GGA-PBEsol predicts that Si substituting for P (site 5 of 6) in In4Ga3P6As (Cm) (1 in 12) has a computed width of the largest electronic gap close to E_F of 0.731 eV and a computed highest occupied to lowest unoccupied eigenvalue gap of 0.000 eV. PBE0 predicts that V substituting for Cd in MgCdTe2 (R3m) (1 in 7) (remark: doubtful) has a computed width of the largest electronic gap close to E_F of 2.383 eV, a total magnetization of the cell of 3 μB and a largest single-site spin moment (m_max) of 2.618 μB.